First-principles data

optB88-vdW predicts that orthorhombic intermetallic Pb11Bi (space group Pmm2) (ε_[001] = -1.6%, uniaxial) has a mean atomic volume of 33 Å³ per atom.
PBE gives tetragonal ordered Hf0.25Zr0.75O2 (space group P-4m2) (remark: without LO-TO splitting) a maximum zone-center phonon frequency (no LO-TO splitting) of 635 1/cm.
LDA predicts that tetragonal B2TaNbO8 (space group I-4m2) (remark: doubtful: the result may have an error that comes from the set-up or the analysis) has a conduction-band effective mass of 3.71 m_e.
PBE+U predicts that triclinic lithium mercury vanadium oxide Li2HgV3O8 (space group P-1) has a theoretical Eg sampled on the k-grid (possibly larger than the full-zone gap, set to 0 when less than 0.1 eV) of 0.95 eV.